According to GGA-PBE, the (001) surface of rock-salt LiCl (space group Fm-3m) (15.4 Å film) has an electron affinity of 1.1 eV. According to GGA-PBE, the (11-20) surface of SrCaCu2Sb2 (space group P-3m1) (9.0 Å film) has an ionization energy of 3.4 eV. At the GGA-PBEsol level, Hg incorporated on the Sr sublattice in B1 strontium monotelluride (1 out of 16) shows a substitutional energy of 4.3 eV. At the PBE0@PBE level, a (11-20)-oriented ordered Cd0.5Zn0.5Te surface (space group R3m) (film thickness 4.4 Å) shows an electron affinity of 2.6 eV. According to r2SCAN+D3(BJ), a neutral vacant Mo site (site 2 of 2) in ordered W0.5Mo0.5S1.25Se0.75 (space group P3m1) (36-atom supercell, referenced to the pure elements) has a defect formation energy of 6.1 eV. According to GGA-PBE, a (10-10)-oriented surface of mercuric selenide (HgSe) (space group P3_221) (film thickness 8.7 Å) has a ⟨dNN⟩ of 2.520 angstrom, a film thickness measured between the outermost atomic centers of 8.485 angstrom and a min. internuclear distance of 2.483 angstrom. According to GGA-PBE, a (010)-oriented surface of HfSnO4 (hafnium tin oxide) (space group Cmmm) (film thickness 10.4 Å) has an electron affinity of 5.7 eV. In experiments on Na (Im-3m), the mean surface energy is 0.28 J/m². According to GGA-PBE, a (001)-oriented surface of elemental sodium (Na) (space group Pm-3n) (film thickness 4.1 Å) has a specific surface energy of 0.2 J m-2. According to r2SCAN+D3(BJ), a sheet of Sn2SSe2Te (space group Pm) (1 layer) has a ⟨dNN⟩ of 2.681 angstrom, a thickness d from the bottommost to the topmost atom of 3.409 angstrom, an a-axis length of 3.869 angstrom and a lattice constant b of 6.635 angstrom. According to HSEsol, a sheet of SnSSe (space group P63mc) (4 layers) (remark: doubtful) has an electron affinity of 5.8 eV. At the r2SCAN+rVV10 level, a (111)-oriented surface of Pt-Hg compound Pt3Hg (space group Pm-3m) (film thickness 6.9 Å) shows a calculated band gap of 0.0 eV. At the r²SCAN level, S incorporated on the Sb sublattice in In3P2Sb (space group P3m1) (1 out of 4) (remark: doubtful) shows a substitutional energy of -0.6 eV. At the PW91 level, rutile vanadium(IV) oxide (space group P4_2/mnm) shows a net magnetization of 0.3 μ_B/atom. According to r²SCAN, the (010) surface of TiPtSi2 (space group Pmn21) (5.5 Å film) has a density of states N(E) averaged over approximately EF ± 0.2 eV of 0.601 states/eV per atom. At the r²SCAN level, O substituting for N in TaMoCN (space group P-6m2) (1 in 8) (remark: doubtful: it includes the strain energy of another functional's geometry) shows a substitutional energy of -1.5 eV. According to optB88-vdW, B incorporated on the C sublattice (site 6 of 8) in HfSiC2 (space group P1) (1 out of 16) (remark: doubtful: the moment doesn't fit the electron count, so bands are partly filled on this k-mesh) has a M_tot per cell of 0.874 μB and a max. atomic spin moment ms of 0.187 μB. At the MS2 level, Ni substituting for Ga (site 3 of 3) in InGa5N6 (space group R3) (1 in 10) (remark: doubtful: it includes the strain energy of another functional's geometry) shows a substitutional energy of 2.6 eV. According to PBE0@PBE, a (11-20)-oriented surface of sodium bismuth tetrafluoride (NaBiF4) (space group R-3m) (film thickness 6.2 Å) has an ionization energy of 8.0 eV. At the DFT-LDA level, NiAs-type AuSn (remark: doubtful) shows a density of states N(E) averaged over approximately EF ± 0.4 eV of 0.309 states/eV per atom. At the GGA-PBEsol level, the (11-20) surface of SrIn2SbP (space group P63mc) (4.4 Å film) shows an electron affinity of 3.3 eV. According to PET-OMat-S (machine-learned potential), a neutral Hg antisite on the S site in ordered Hg0.5Zn0.5S0.5Se0.5 (space group R3m) (28-atom supercell, referenced to the pure elements) has a defect formation energy of 1.8 eV. According to revTPSS, ordered ZrS0.5Se1.5 (space group Cm) (remark: doubtful: it includes the strain energy of another functional's geometry) has a formation energy per atom of -1.4 eV per atom. According to MACE-MPA-0 (machine-learned potential), Mn3As2 (manganese arsenide) (space group C2/m) has an atomic volume of 15 Å3/atom. At the DFT-LDA level, the (100) surface of Ca2Au2Pb (space group P4/mbm) (11.7 Å film) shows a vacuum work function of 3.2 eV.